First-principles data

RuSe2 (C2/m), Nb substituting for Ru, 1 in 12 | HSE06+D3(BJ) | calculated widest gap near the Fermi level 0.405 eV | calculated gap between filled and empty levels 0.000 eV [experimental value: undoped RuSe2 (Pa-3): optical gap = 1.0 eV (300 K, direct)]